Compound  Space group  System  Method  Remark  Result
diamond(100)-(2×1), with one H on each dimer atom, after replacing 15.8 H per nm² by F  -  reaction H(surface) + 1/2 F2(g) → F(surface) + 1/2 H2(g), surface unit cell of 1.01 nm²  RPBE//r2SCAN+rVV10  r2SCAN+rVV10 missed its lab check on metals  mean reaction energy between zero coverage and this coverage -1.45 eV
a-SiO_x with x = 1.75 (simulation cell: Si₄₀O₇₀)  -  reaction Si-Si + HBr → Si-Br + H-Si of one molecule with one Si-Si bond, for a typical Si–Si bond of 2.32 Å, with 3 O and 1 Si neighbors on the attacked atom and 2 O and 2 Si on the leaving atom, whose other bonds make angles of 106°, 106° and 117° with this bond  r2SCAN+rVV10  barely checked against measurements; the glass is a bond-switching model; other bonds change too; probably about 0.2 eV too low, to judge by coupled cluster on molecules  energy of the transition state with respect to the separated reactants (free molecule and glass) 2.79 eV; E_act with respect to the molecule's most favorable state next to the bond 1.05 eV
hydroxylated α-Al₂O₃(0001) slab carrying 15.3 bridging OH groups per square nanometer of surface  -  Sb atom (in C4H10O2Sb; bonded to 2 O, and to O of the surface) of the adsorbed product of the step O-H* + Sb(OEt)3 → O-Sb(OEt)2* + EtOH, adsorbed at a surface density of 0.73 × 10¹⁴ per cm²  r2SCAN ΔSCF on r2SCAN+rVV10 geometries  not checked against measurements; the product may have lower forms  initial-state part of the Sb 3d5/2 shift (relative to Sb bonded to 3 O in gaseous Sb(OEt)3) -0.70 eV
single Y adatom on the Ni(100) surface  -  -  RPBE  the same calculation in r2SCAN+rVV10 missed its lab check on metal adatoms  adatom binding energy relative to the free atom (negative = bound) -5.118 eV
indium gallium zinc oxide (ZnInGaO₄)  R3m  lithium interstitial defect (Liᵢ), ordered model, q = +1, n_def = 1×10²⁰ cm⁻³, without phonon-carrier scattering  HSE06 (partly with r2SCAN force constants) + T-matrix and Boltzmann transport  the same calculation in r2SCAN missed its lab check on dopants that give free carriers; the defect's scattering is probably a little low; the real, disordered material conducts heat much less well  mean phonon-defect scattering rate τ⁻¹ at 0.5 THz from the force-constant perturbation VK alone 0.013 ns⁻¹; mean phonon-defect scattering rate τ⁻¹ at 1 THz from the force-constant perturbation VK alone 0.21 ns⁻¹; mean phonon-defect scattering rate τ⁻¹ at 1.5 THz from the force-constant perturbation VK alone 1.4 ns⁻¹
uncovered (0001) face of cobalt  -  band of the antisymmetric Mo-Cl stretch of Cl bonded to Co and Mo (one mode per cell) at the reacting site after the step MoOCl4 → MoOCl3* + Cl*, 0.8 nm² supercell  r2SCAN+rVV10  such values missed their lab check in r2SCAN+rVV10; the product may have lower forms  harmonic wavenumber 335 cm⁻¹
gas-phase abstraction Pt(CH3)2(cod) + Br → Pt(cyclo[CH2CH2CHCHCH2CHCHCH])(CH3)2 + HBr  -  cod: 1,5-cyclooctadiene  PW6B95-D3(BJ)//ωB97X-D3(BJ)  the same calculation in ωB97M-V missed its lab check on activation energies; the saddle lies below the separated products  ΔH‡ (298 K, doublet path, vs. separated reactants) -14.1 kJ mol⁻¹
GeH₂(GeH₃)-GeH₃ as a germanium cluster model, Ge-Ge bond oxidized by H₂O₂(aq) with F⁻(aq)  -  3 additional explicit water molecules, 1 M preassociated etchant, single-step oxidation  ωB97M-V/SMD//B3LYP-D4  this method missed its lab check; ωB97M-V's barriers for Ge and SiGe are far above those from measured etch rates  gas-phase electronic energy term in the Gibbs free energy barrier ΔG‡ at 25 °C 65.5 kJ mol⁻¹; contribution of implicit solvation to the free energy of activation at 25 °C 56.0 kJ mol⁻¹; thermal enthalpy part of the Gibbs energy barrier at 25 °C 1.3 kJ mol⁻¹
W bulk diffusion in Mo (bcc)  -  -  DFT (r2SCAN)  this method missed its lab check  energy difference between substitutional W and the most stable state of W there 0.00 eV; energy of the W–vacancy complex on Mo sites above the most stable W configuration there 3.06 eV
the aqueous cleavage of the Si-N bond of Si(OH)3-NHSiH3 (a cluster model of silicon nitride) by HF  -  no further explicit waters, etchant at 1 mol/L, associative path  PBE0-D3(BJ)/SMD//B3LYP-D4  this method missed its lab check; the change with temperature is unreliable; ωB97M-V's Si-N barriers are far below those from measured etch rates  log₁₀(k_TST/s⁻¹) per bond (80 °C, [etchant] = 1 M) 4.4
reaction Zr(N(CH3)2)3Cp(g) + 3 SiH2I2(g) → ZrSi2(s) + CpH(g) + SiI4(g) + 3 CH3NCH2(g) + 3 H2(g) + 2 HI(g)  -  -  RPBE//rev-vdW-DF2  this method missed its lab check, putting depositions too far uphill  reaction energy without zero-point or thermal corrections 4.50 eV; Gibbs reaction energy at 200 °C, all gases at 1 bar each 0.24 eV; Gibbs reaction energy at 300 °C, all gases at 1 bar each -0.52 eV; Gibbs reaction energy at 400 °C, all gases at 1 bar each -1.28 eV
the transition state of the gas-phase protolysis W(NH2)2F4 + NH3 → W(NH2)3F3 + HF  -  singlet path  ωB97X-D3(BJ)  -  d(H–F) of the forming bond 1.01 Å; MBO of the forming H–F bond 0.74